Task: estimate the PBE result for IrNiSi₂ [Pmm2, No. 25].
Answer: formation energy -0.5 eV/atom

Q: What does PET-OMat-S (machine-learned potential) give for Ti₈Mn₄Be₃Os [Pm3̄m, No. 221]?
A: The bulk modulus is 155 GPa.

Q: What does vdW-DF-cx give for the (100) surface of LuNaSSe [I4₁md, No. 109] (film thickness 11.2 Å)?
A: The ionization potential is 5.1 eV.

Q: What does RPBE give for the (010) surface of ordered Mg₀.₅Zn₀.₅O [C2/m, No. 12] (film thickness 6.0 Å) (remark: doubtful: it includes the strain energy of another functional's geometry)?
A: The surface energy is 1.8 J/m2.

Q: What does LDA give for Si_{As} (5-fold site) in HfZrAs₃Se [Cmm2, No. 35] (ε_biaxial = +3%, strain plane (110) in the ordered-cell basis, doping level 1/12)?
A: The density of states within about 0.4 eV of the Fermi level is 0.257 states/eV per atom.

Task: estimate the rev-vdW-DF2 result for ordered CrSe₀.₅Te₀.₅ [P4mm, No. 99].
Answer: magnetic moment 0.2 μB/atom

Q: What does PBE+D3(BJ) give for WMo3SSe7 [Cm]?
A: The theoretical smallest direct gap is 1.249 eV.

Task: estimate the WC result for MgSnSe₂ [P4/mmm, No. 123].
Answer: density of states within about 0.4 eV of the Fermi level 0.079 states/eV per atom and highest zone-centre vibration of the computed cell 148.8 cm⁻¹